Calculated properties

| Crystal | Symmetry | Case | Functional | Result |
|---|---|---|---|---|
| Hf2MnRh | P4/mmm | - | PBEsol | lowest optical-branch frequency at the BZ center (negative for an imaginary mode) 83.92 cm⁻¹ |
| HfVWSi6 | Fmm2 | - | PET-MAD-S 1.6 (machine-learned potential) | mean atomic volume 14 Å³ per atom |
| Sr2C3 | Pnnm | - | GLLB-SC | calculated band gap 3.0 eV |
| P2Se | P21/m | (001) in-plane biaxial strain of -1.5% | revM11 | calculated minimum direct band gap 4.822 eV |